formula, symmetry, system, functional, remark, net moment [μB/atom]
KCoPbO4, Pnma, -, PBE+U, -, 0.00
MnHg2Ga2, Fmmm, -3.6% biaxial strain in the (001) plane, PBEsol, not the ground state, 0.20
CrNa₆O₇Ti, "Pc, No. 7", -, r2SCAN, -, 0.13
CrF₆Li₂, "P4₂/mnm, No. 136", "uniaxial [001] strain of +1%, laterally clamped", vdW-DF-C09, -, 0.22